Calculated properties

We ran r2SCAN+rVV10, with faces that a learned potential relaxed and DFT didn't on Al₂Zn₃Se₆ [No. 146] and found that its formation energy of a 5 nm particle, from slabs that a learned potential relaxed and DFT didn't is -0.775 eV per atom.
When TiNb3O6 [R-3] is calculated with r2SCAN, with faces that a learned potential relaxed and DFT didn't, the formation energy of a 5 nm particle, from slabs that a learned potential relaxed and DFT didn't is -2.664 eV per atom.
We ran r2SCAN, with faces that a learned potential relaxed and DFT didn't on WC-type hafnium monosulfide and found that its formation energy of a 5 nm particle, from slabs that a learned potential relaxed and DFT didn't is -1.423 eV per atom.
We ran r2SCAN, with faces that a learned potential relaxed and DFT didn't on Ga₂Au [No. 225] (face: (1 0 0)) and found that its formation energy of a 5 nm particle, from slabs that a learned potential relaxed and DFT didn't is -0.063 eV per atom.
We ran r2SCAN, with faces that a learned potential relaxed and DFT didn't on corundum-type Mg4Ta2O9 [P-3c1] and found that its formation energy of a 5 nm particle, from slabs that a learned potential relaxed and DFT didn't is -2.976 eV per atom.
When PtMg₂Y [No. 63] is calculated with r2SCAN+rVV10, with faces that a learned potential relaxed and DFT didn't, the formation energy of a 5 nm particle, from slabs that a learned potential relaxed and DFT didn't is -0.537 eV per atom.
When Ba4CoNbO8 [Cmmm] is calculated with r2SCAN, with faces that a learned potential relaxed and DFT didn't, the formation energy of a 5 nm particle, from slabs that a learned potential relaxed and DFT didn't is -2.667 eV per atom.
When magnesium tetraboride [No. 62] is calculated with r2SCAN+rVV10, with faces that a learned potential relaxed and DFT didn't, the formation energy of a 5 nm particle, from slabs that a learned potential relaxed and DFT didn't is -0.018 eV per atom.
When V₁₂Sr₁₆O₃₉ [No. 1] is calculated with r2SCAN, with faces that a learned potential relaxed and DFT didn't, the formation energy of a 5 nm particle, from slabs that a learned potential relaxed and DFT didn't is -2.917 eV per atom.
When magnesium acetylide [No. 136] (face: (0 0 1)) is calculated with r2SCAN, with faces that a learned potential relaxed and DFT didn't, the formation energy of a 5 nm particle, from slabs that a learned potential relaxed and DFT didn't is 0.390 eV per atom.
We ran r2SCAN+rVV10, with faces that a learned potential relaxed and DFT didn't on SrZrO3 [Pnma] (face: (0 1 1)) and found that its formation energy of a 5 nm particle, from slabs that a learned potential relaxed and DFT didn't is -3.493 eV per atom.
We ran r2SCAN, with faces that a learned potential relaxed and DFT didn't on double perovskite ReBa₂LiO₆ and found that its formation energy of a 5 nm particle, from slabs that a learned potential relaxed and DFT didn't is -2.504 eV per atom.
We ran r2SCAN+rVV10, with faces that a learned potential relaxed and DFT didn't on GaNaK₂As₂ [No. 72] and found that its formation energy of a 5 nm particle, from slabs that a learned potential relaxed and DFT didn't is -0.564 eV per atom.
When V3C2 [Cmcm] is calculated with r2SCAN, with faces that a learned potential relaxed and DFT didn't, the formation energy of a 5 nm particle, from slabs that a learned potential relaxed and DFT didn't is -0.348 eV per atom.
We ran r2SCAN+rVV10, with faces that a learned potential relaxed and DFT didn't on TiSrSi₂O₇ [No. 63] and found that its formation energy of a 5 nm particle, from slabs that a learned potential relaxed and DFT didn't is -3.159 eV per atom.
We ran r2SCAN+rVV10, with faces that a learned potential relaxed and DFT didn't on In₃CuSe₅ [No. 1] and found that its formation energy of a 5 nm particle, from slabs that a learned potential relaxed and DFT didn't is -0.475 eV per atom.
When La₅C₂I₉ [No. 2] is calculated with r2SCAN, with faces that a learned potential relaxed and DFT didn't, the formation energy of a 5 nm particle, from slabs that a learned potential relaxed and DFT didn't is -1.428 eV per atom.
When Rb₂Se₅ [No. 19] is calculated with r2SCAN+rVV10, with faces that a learned potential relaxed and DFT didn't, the formation energy of a 5 nm particle, from slabs that a learned potential relaxed and DFT didn't is -0.649 eV per atom.
We ran r2SCAN, with faces that a learned potential relaxed and DFT didn't on Cu₅LaSi₃ [No. 63] and found that its formation energy of a 5 nm particle, from slabs that a learned potential relaxed and DFT didn't is -0.163 eV per atom.
When Ni₃O₄ [No. 65] is calculated with r2SCAN, with faces that a learned potential relaxed and DFT didn't, the formation energy of a 5 nm particle, from slabs that a learned potential relaxed and DFT didn't is -1.002 eV per atom.
We ran r2SCAN+rVV10, with faces that a learned potential relaxed and DFT didn't on MgSiAsP [No. 24] and found that its formation energy of a 5 nm particle, from slabs that a learned potential relaxed and DFT didn't is -0.288 eV per atom.
We ran r2SCAN, with faces that a learned potential relaxed and DFT didn't on C₅N₆ [No. 154] and found that its formation energy of a 5 nm particle, from slabs that a learned potential relaxed and DFT didn't is 0.566 eV per atom.
We ran r2SCAN+rVV10, with faces that a learned potential relaxed and DFT didn't on ullmannite-type PdSbS [P213] and found that its formation energy of a 5 nm particle, from slabs that a learned potential relaxed and DFT didn't is -0.327 eV per atom.
We ran r2SCAN, with faces that a learned potential relaxed and DFT didn't on GaNi₃Mn [No. 15] (face: (1 5 -1)) and found that its formation energy of a 5 nm particle, from slabs that a learned potential relaxed and DFT didn't is -0.090 eV per atom.